| Formula | System | Method | Remark | Thermochemical threshold at 0 K [eV] |
|---|---|---|---|---|
| polar dissociation of an isolated CF3CN molecule to CF3⁺ and CN⁻ by electron impact | parent molecule: trifluoroacetonitrile | CCSD(T)//ωB97X-D3(BJ) | not checked against measurements | 9.99 |